Calculated properties

Within r²SCAN, the hexagonal Au1 In1 Sc1 (10-10) surface (space group P-62m) (11.0 Å thick film) is found to have an average nearest-neighbour interatomic distance of 2.831 Å, a film thickness (nucleus to nucleus) of 10.04 Å and a smallest interatomic separation of 2.751 Å.
Within PBEsol, the trigonal Co3 Ni1 Ru2 (11-20) surface (space group P3m1) (5.2 Å thick film) is found to have an average nearest-neighbour interatomic distance of 2.382 Å, a film thickness (nucleus to nucleus) of 3.865 Å and a smallest interatomic separation of 2.305 Å.
Within r²SCAN, the tetragonal Ga1 Ni2 Ti1 (110) surface (space group P4/mmm) (8.5 Å thick film) is found to have an average nearest-neighbour interatomic distance of 2.453 Å, a film thickness (nucleus to nucleus) of 6.736 Å and a smallest interatomic separation of 2.409 Å.
the triclinic Ni4 Pt7 (100) surface (space group P-1) (9.1 Å thick film) was studied in PBEsol, where its average nearest-neighbour interatomic distance equals 2.544 Å, its film thickness (nucleus to nucleus) equals 8.176 Å and its smallest interatomic separation equals 2.484 Å.